{"compound": "Sb4 Si3", "space_group": "P31c", "method": "PET-OMat-S (machine-learned potential)", "lowest ω_opt(Γ) (< 0 if imaginary) [cm-1]": 37.50}
{"compound": "Al1 Cu2 In1 Se4", "space_group": "P-3m1", "method": "SevenNet-l3i5 (machine-learned potential)", "remark": "without LO-TO splitting", "top zone-centre optical mode [cm-1]": 325}
{"compound": "MnCdTe2", "space_group": "R3m", "system": "at 2 GPa", "method": "mBJ", "remark": "not the ground state", "maximum site-projected spin moment [μ_B]": 4.392}
{"compound": "ordered Cs0.5Rb0.5Cl", "space_group": "P4/mmm", "method": "PBE", "arithmetic mean of the Voigt and Reuss shear moduli [GPa]": 7.59, "E_VRH [GPa]": 19.59, "second-order elastic constant C11 [GPa]": 35.71, "second-order elastic constant C12 [GPa]": 5.16, "second-order elastic constant C13 [GPa]": 5.50}